DFT results

When Zr(OiPr)4 adsorbed on α-cristobalite SiO2(101) with 4.9 single silanols per nm² (coverage 0.61 per nm², intact) is calculated with r2SCAN+rVV10 (remark: at best metastable, as a reacted form is lower in r2SCAN+rVV10), the shortest bond from adsorbate Zr to surface O is 2.42 Å, the shortest O-H···O hydrogen bond length, from surface H to acceptor O is 1.64 Å, the maximum change in Zr–O bond length upon adsorption is 0.088 Å and the maximum change in C–O bond length upon adsorption is 0.028 Å.